Task: estimate the BEEF-vdW on rev-vdW-DF2 geometries result for an ordered monolayer of the sulfonic acid C8H18O3S (R-SO3H → RSO3* + ½ H2, R = octyl) on clean ruthenium (0001) surface (remark: not checked against measurements; a small difference, which magnifies errors).
Answer: ΔE per added molecule (3.17 → 3.97 molecules/nm², ΔE < 0 favorable) -1.9 eV and ΔE per added molecule (3.97 → 4.54 molecules/nm², ΔE < 0 favorable) -1.3 eV

Q: What does r2SCAN+rVV10 give for an inhibitor layer of (dimethylamino)trimethylsilane (bound by SiMe3(NMe2) + H* → SiC3H9* + C2H7N) on amorphous Al₂O₃ film surface with an areal OH density of 7.2/nm² (supercell area of 1.11 nm²) (remark: this method missed its lab check on layers' densities and losses; one patch of a glass that a learned potential made; the slab has a lower form)?
A: The coverage-dependent reaction energy per added molecule (0 to 0.9 molecules per nm²) is -1.11 eV, the coverage-dependent reaction energy per added molecule (0.9 to 1.8 molecules per nm²) is -1.12 eV, the coverage-dependent reaction energy per added molecule (1.8 to 2.7 molecules per nm²) is -0.96 eV and the coverage-dependent reaction energy per added molecule (2.7 to 3.6 molecules per nm²) is -0.32 eV.

Q: What does HSE06-D3(BJ)//r2SCAN+rVV10 give for an inhibitor layer of pivalic acid (bound by tBuCOOH + OH* → C5H9O2* + H2O) on amorphous SiO₂ film surface with an areal OH density of 4.1/nm² (supercell area of 1.45 nm²) (remark: r2SCAN+rVV10 missed its lab check on layers' densities and losses; one patch of a glass that a learned potential made; the slab has a lower form)?
A: The coverage-dependent reaction energy per added molecule (0 to 0.7 molecules per nm²) is -0.35 eV, the coverage-dependent reaction energy per added molecule (0.7 to 1.4 molecules per nm²) is -0.17 eV, the coverage-dependent reaction energy per added molecule (1.4 to 2.1 molecules per nm²) is 0.13 eV, the coverage-dependent reaction energy per added molecule (2.1 to 2.8 molecules per nm²) is 0.15 eV and the coverage-dependent reaction energy per added molecule (2.8 to 3.4 molecules per nm²) is 1.38 eV.

Task: estimate the optB88-vdW//r2SCAN+rVV10 result for an inhibitor layer of CF3COOH (bound by CF3COOH → C2O2F3* + ½ H2) on bare TiN(100) (1.78 nm² cell) (remark: r2SCAN+rVV10 missed its lab check on layers' densities and losses).
Answer: coverage-dependent reaction energy per added molecule (0 to 0.6 molecules per nm²) -2.65 eV, coverage-dependent reaction energy per added molecule (0.6 to 1.1 molecules per nm²) -2.65 eV, coverage-dependent reaction energy per added molecule (1.1 to 1.7 molecules per nm²) -2.52 eV, coverage-dependent reaction energy per added molecule (1.7 to 2.2 molecules per nm²) -2.67 eV, coverage-dependent reaction energy per added molecule (2.2 to 3.4 molecules per nm²) -2.59 eV and coverage-dependent reaction energy per added molecule (3.4 to 3.9 molecules per nm²) -2.50 eV

Q: What does optB88-vdW on rev-vdW-DF2 geometries give for an ordered monolayer of the carboxylic acid C19H38O2 (R-COOH → RCOO* + H*, R = octadecyl, H* on a surface anion) on bare monoclinic HfO2(-111) (remark: not checked against measurements; a small difference, which magnifies errors)?
A: The ΔE per added molecule (2.29 → 4.58 molecules/nm², ΔE < 0 favorable) is -3.9 eV.

Q: What does optB88-vdW on rev-vdW-DF2 geometries give for an ordered monolayer of the phosphonic acid C10H6F17O3P (R-PO(OH)2 → RPO3H* + ½ H2, R = 1H,1H,2H,2H-perfluorodecyl) on clean copper (111) surface (remark: not checked against measurements; a small difference, which magnifies errors)?
A: The ΔE per added molecule (2.60 → 3.04 molecules/nm², ΔE < 0 favorable) is -4.9 eV and the ΔE per added molecule (3.04 → 3.64 molecules/nm², ΔE < 0 favorable) is -3.6 eV.

Q: What does rev-vdW-DF2//r2SCAN+rVV10 give for an inhibitor layer of trimethoxy(phenyl)silane (bound by SiPh(OMe)3 → SiC9H13O3* + ½ H2) on pristine Mo(110) (supercell area of 1.54 nm²) (remark: r2SCAN+rVV10 missed its lab check on layers' densities and losses)?
A: The coverage-dependent reaction energy per added molecule (0 to 0.7 molecules per nm²) is -3.94 eV, the coverage-dependent reaction energy per added molecule (0.7 to 1.3 molecules per nm²) is -3.52 eV and the coverage-dependent reaction energy per added molecule (1.3 to 2 molecules per nm²) is -0.85 eV.

Q: What does optB88-vdW//r2SCAN+rVV10 give for an inhibitor layer of butyltrihydroxysilane (bound by Si(nBu)(OH)3 → SiC4H11O3* + ½ H2) on pristine W(110) (supercell area of 1.48 nm²) (remark: r2SCAN+rVV10 missed its lab check on layers' densities and losses)?
A: The coverage-dependent reaction energy per added molecule (0 to 0.7 molecules per nm²) is -2.44 eV, the coverage-dependent reaction energy per added molecule (0.7 to 1.3 molecules per nm²) is -2.65 eV, the coverage-dependent reaction energy per added molecule (1.3 to 2 molecules per nm²) is -2.69 eV, the coverage-dependent reaction energy per added molecule (2 to 2.7 molecules per nm²) is -2.72 eV, the coverage-dependent reaction energy per added molecule (2.7 to 3.4 molecules per nm²) is -2.91 eV and the coverage-dependent reaction energy per added molecule (3.4 to 4 molecules per nm²) is -3.26 eV.

Task: estimate the BEEF-vdW on rev-vdW-DF2 geometries result for an ordered monolayer of the amine C18H39N (R-NH2 → RNH2*, R = octadecyl) on anatase-type TiO₂ with a clean exposed (101) plane (remark: not checked against measurements; a small difference, which magnifies errors).
Answer: ΔE per added molecule (2.58 → 3.45 molecules/nm², ΔE < 0 favorable) -1.9 eV and ΔE per added molecule (3.45 → 5.17 molecules/nm², ΔE < 0 favorable) -1.6 eV